Computed values

Within transition-state theory on rev-vdW-DF2//r2SCAN+rVV10 (no better than guessing on published processes), the initial uptake of bis(ethylcyclopentadienyl)ruthenium after the inhibitor bis(dimethylamino)dimethylsilane (100 Pa; a full layer wherever it stays) on amorphous WO3 with 4.1 OH per nm² (a model of tungsten's native oxide) versus methylated amorphous SiO2 (a model of SiOCH), with 2.8 Si-CH3 and 1.4 OH per nm² (precursor at 10 Pa) (remark: this method missed its lab check on sticking probabilities; first steps on ideal surfaces, not a film's selectivity; one patch of a glass that a learned potential made; the slab may have a lower form; this approach missed its lab check on selectivity; uptake on SiOCH may be too high; uptake on oxidised W may be too low) is found to have a decades of uptake selectivity, oxidised W over SiOCH, at 150 °C of -25.2, a decades of uptake selectivity, oxidised W over SiOCH, at 250 °C of -21.4 and a decades of uptake selectivity, oxidised W over SiOCH, at 350 °C of -18.7.